Calculated properties

1. amorphous In-Ga mixed oxide with a molar In-to-Ga ratio of 1:5, O atom (bonded to 1 In and 2 Ga; 2.92 Å from the defect) at interstitial H (charge -1; as H on metal; nearest metals In at 1.8 Å, Ga at 2.5 Å, Ga at 2.7 Å, Ga at 2.9 Å and Ga at 3.0 Å): DFT-r2SCAN (remark: such values missed their lab check; a learned potential made the glass; usually not the lowest form at this charge) NQCC C_Q for ¹⁷O 6.57 MHz, EFG tensor asymmetry 0.31